Computed values

RPBE//rev-vdW-DF2 run on layer of Cl adatoms on the Si-terminated (111) surface of NiSi₂, surface cell area 1.15 nm² (remark: not checked against measurements) finished: E_form per adsorbate (mean, 0.9 nm⁻², Cl₂(g) reference) = -1.92 eV, E_form per adsorbate (mean, 3.5 nm⁻², Cl₂(g) reference) = -1.86 eV, E_form per adsorbate (mean, 5.2 nm⁻², Cl₂(g) reference) = -1.76 eV, E_form per adsorbate (mean, 7.8 nm⁻², Cl₂(g) reference) = -1.69 eV
RPBE//rev-vdW-DF2 run on an adlayer of OH on Si-terminated IrSi(011) (axes b < a < c), 1.57 nm² cell (remark: not checked against measurements; the surface itself rearranges; at best metastable in rev-vdW-DF2; lies above a mixture of thinner and denser layers in rev-vdW-DF2; may be far too high, as forms that rebuild the surface were set aside) finished: ΔE_f per adsorbate at 7.6 nm^-2 vs. H₂O(g) and H₂(g), mean = -0.52 eV
rev-vdW-DF2 run on layer of adsorbed CH on Si-terminated HfSi(210) (lattice parameters b < c < a), surface cell area 1.07 nm² (remark: not checked against measurements) finished: ΔE_f per adsorbate at 0.9 nm^-2 vs. CH₄(g) and H₂(g), mean = 1.06 eV, ΔE_f per adsorbate at 3.7 nm^-2 vs. CH₄(g) and H₂(g), mean = 1.10 eV, ΔE_f per adsorbate at 5.6 nm^-2 vs. CH₄(g) and H₂(g), mean = 1.23 eV, ΔE_f per adsorbate at 7.5 nm^-2 vs. CH₄(g) and H₂(g), mean = 1.29 eV, ΔE_f per adsorbate at 8.4 nm^-2 vs. CH₄(g) and H₂(g), mean = 1.37 eV, ΔE_f per adsorbate at 9.4 nm^-2 vs. CH₄(g) and H₂(g), mean = 1.46 eV
optB88-vdW//rev-vdW-DF2 run on adlayer of MoCp on Mo(111), surface cell area 1.2 nm² (remark: not checked against measurements; a forced packing, past saturation) finished: integral formation energy per adsorbate at 4.2 nm⁻², Mo(s)/CH₄(g)/H₂(g) references = 4.39 eV, integral formation energy per adsorbate at 5.8 nm⁻², Mo(s)/CH₄(g)/H₂(g) references = 5.28 eV
optB88-vdW//rev-vdW-DF2 run on an adlayer of Cp on Sc/Si-terminated ScSi(010) (axes c < a < b), 1.6 nm² cell (remark: not checked against measurements; a forced packing, past saturation) finished: ΔE_f per adsorbate at 5.6 nm^-2 vs. CH₄(g) and H₂(g), mean = 5.20 eV
optB88-vdW//rev-vdW-DF2 run on (110) facet of NiAl, Al/Ni-terminated, with adsorbed Al(CH₃), surface cell area 0.94 nm² (remark: not checked against measurements; the surface itself rearranges) finished: integral formation energy per adsorbate at 10.7 nm⁻², Al(s)/CH₄(g)/H₂(g) references = 0.14 eV
RPBE//rev-vdW-DF2 run on atomic Mo overlayer on the Si-terminated (112) plane of MoSi₂ with tetragonal crystal structure, surface cell area 1.24 nm² (remark: not checked against measurements; the surface itself rearranges; at best metastable in rev-vdW-DF2; lies above a mixture of thinner and denser layers in rev-vdW-DF2) finished: E_f per adsorbate at 9.7 nm⁻² (average, referenced to bulk Mo) = 0.53 eV
r2SCAN+rVV10//rev-vdW-DF2 run on CH₃C adlayer on Si-terminated Mo₅Si₃(110), surface cell area 1.01 nm² (remark: not checked against measurements) finished: ΔE_f per adsorbate at 9.9 nm^-2 vs. CH₄(g) and H₂(g), mean = 2.35 eV
RPBE//rev-vdW-DF2 run on Al(CH₃) on Ru(101̄1), surface cell area 0.93 nm² (remark: not checked against measurements; at best metastable in rev-vdW-DF2; a forced packing, past saturation) finished: integral formation energy per adsorbate at 11.9 nm⁻², Al(s)/CH₄(g)/H₂(g) references = 0.11 eV, integral formation energy per adsorbate at 13.0 nm⁻², Al(s)/CH₄(g)/H₂(g) references = 0.39 eV
rev-vdW-DF2 run on adlayer of RuCp on Al-terminated RuAl(100), surface cell area 1.61 nm² (remark: not checked against measurements; a forced packing, past saturation) finished: integral formation energy per adsorbate at 5.0 nm⁻², Ru(s)/CH₄(g)/H₂(g) references = 5.79 eV
RPBE//rev-vdW-DF2 run on (100) facet of TiN, N/Ti-terminated, with adsorbed CN, surface cell area 1.07 nm² (remark: not checked against measurements) finished: average formation energy per adsorbate at a coverage of 0.9 nm⁻², relative to gas-phase CH₄, NH₃ and H₂ = 2.74 eV, average formation energy per adsorbate at a coverage of 1.9 nm⁻², relative to gas-phase CH₄, NH₃ and H₂ = 2.84 eV, average formation energy per adsorbate at a coverage of 2.8 nm⁻², relative to gas-phase CH₄, NH₃ and H₂ = 2.93 eV, average formation energy per adsorbate at a coverage of 3.7 nm⁻², relative to gas-phase CH₄, NH₃ and H₂ = 3.04 eV, average formation energy per adsorbate at a coverage of 4.7 nm⁻², relative to gas-phase CH₄, NH₃ and H₂ = 3.14 eV, average formation energy per adsorbate at a coverage of 5.6 nm⁻², relative to gas-phase CH₄, NH₃ and H₂ = 3.23 eV
rev-vdW-DF2 run on an adlayer of N(CH3)2 on Si-terminated CoSi2(111), 1.12 nm² cell (remark: not checked against measurements; the surface itself rearranges; a forced packing, past saturation) finished: average formation energy per adsorbate at a coverage of 8.1 nm⁻², relative to gas-phase CH₄, NH₃ and H₂ = 3.01 eV